DFT results

Hf3ZrC2N2 (R3m), (11-20) surface, 8.1 Å film by r2SCAN+SOC -> work function 3.08 eV
VHfGe (P4/nmm), (001) slab, 14.4 Å thick film by hybrid DFT (HSE06) -> work function 2.58 eV
In₂Pd₄Ca (I4/mcm), (101) slab, 11.6 Å thick film by DFT (r2SCAN) -> work function 3.97 eV
CuClI (P-1), (010) slab, 11.7 Å thick film by HSEsol -> work function 6.82 eV
Ga₂Ti₆O (Fm-3m), (111) slab, 18.5 Å thick film by optB86b-vdW -> work function 4.40 eV
Al₂Ga₄Ca₃ (C2/m), (010) slab, 8.8 Å thick film by HSEsol -> work function 3.88 eV
Au2Ag7Ga2 (C2/m), (110) surface, 9.3 Å film by DFT (PBEsol) -> work function 4.57 eV
Ni₂CeSi₂ (I4/mmm), (100) slab, 6.0 Å thick film by PBEsol+SOC -> work function 3.85 eV
InAg₂Zr (Fm-3m), (110) slab, 4.7 Å thick film by r2SCAN+SOC -> work function 4.01 eV
Ni₄PdFe (C2/m), (110) slab, 12.8 Å thick film by DFT (LDA) -> work function 4.64 eV
FePdOTe (P4/nmm), (100) slab, 7.7 Å thick film by DFT (r2SCAN) -> work function 4.75 eV
Zn2In3, (100) film, about 11 Å thick, with Al for the outermost In by DFT (PBEsol) -> work function 4.34 eV